{"compound": "Hf3N (hafnium nitride)", "space_group": "Cmmm", "method": "r2SCAN meta-GGA", "net magnetic moment μ [μ_B/atom]": 0.00}
{"compound": "MgZnTeSe", "space_group": "P3m1", "method": "r²SCAN+rVV10", "net magnetic moment μ [μ_B/atom]": 0.00}
{"compound": "CuZn2InSe4 (copper zinc indium selenide)", "space_group": "I-4", "method": "r2SCAN meta-GGA", "net magnetic moment μ [μ_B/atom]": 0.00}
{"compound": "EuGeBr", "space_group": "P-3m1", "method": "r²SCAN+rVV10", "remark": "the magnetic order is undecided", "net magnetic moment μ [μ_B/atom]": 2.33}
{"compound": "Y17CoZr6O36", "space_group": "P1", "method": "r2SCAN meta-GGA", "remark": "the magnetic order is undecided", "net magnetic moment μ [μ_B/atom]": 0.00}
{"compound": "intermetallic Ba3Pd2Zn3", "space_group": "Cmcm", "method": "DFT (PBEsol)", "net magnetic moment μ [μ_B/atom]": 0.00}
{"compound": "bartelkeite (PbFeGe3O7(OH)2·H2O)", "method": "r²SCAN+U", "net magnetic moment μ [μ_B/atom]": 0.00}
{"compound": "Mg2ZrTl", "space_group": "P4/mmm", "method": "r2SCAN meta-GGA", "remark": "the magnetic order is undecided", "net magnetic moment μ [μ_B/atom]": 0.00}
{"compound": "Mg16Cr7N24S", "space_group": "Pm", "method": "HSE06 hybrid DFT", "remark": "the magnetic order is undecided", "net magnetic moment μ [μ_B/atom]": 0.17}
{"compound": "LaRh6Ge3Si", "space_group": "P-6m2", "method": "r2SCAN meta-GGA", "net magnetic moment μ [μ_B/atom]": 0.00}
{"compound": "Ag2GeSeTe2", "space_group": "Cmc2_1", "method": "HSE06+D3", "net magnetic moment μ [μ_B/atom]": 0.00}
{"compound": "Ca2CoMoO6 (calcium cobalt molybdenum oxide)", "space_group": "P2_1/c", "method": "r²SCAN+U", "net magnetic moment μ [μ_B/atom]": 0.00}